Calculations on interstitial N in 4H-SiC in P63mc (4H polytype, charge 0, spin 1/2, about Cs symmetry, nucleus: Si with 4 C at 1.85 to 1.89 Å, 4.4 Å from the atom with the most spin, mean of 2 alike) with DD-PBE0 on HSE06 geometries (remark: the isotropic part lacks core polarization) yield a Fermi-contact hyperfine coupling a for silicon-29 of -13.4 MHz and a ²⁹Si anisotropic hyperfine parameter b (with A∥ = a + 2b) of -1.42 MHz.